Calculated properties

formula & system & theory & ²⁵Mg quadrupolar coupling constant C$_Q$ [MHz] & η$_Q$ & net spin within the atom's Voronoi cell [electrons] & s-projected spin magnetization within the atom's PAW sphere [electrons] & net p-electron spin within the atom's projector augmented-wave sphere [electrons] & N$_d$↑ − N$_d$↓ in the atom's PAW sphere [electrons] \\
\hline
MgO (magnesium oxide) & N–N complex (N$_{\mathrm{O}}$–N$_{\mathrm{O}}$), charge -1, spin 1/2, about D2h symmetry, nucleus: Mg with 5 O at 2.11 to 2.13 Å and 1 N at 2.12 Å, 2.12 Å from the atom with the most spin, mean of 4 alike & hybrid DFT (HSE06) & -3.95 & 0.01 & 0.015 & 0.001 & 0.003 & 0.002 \\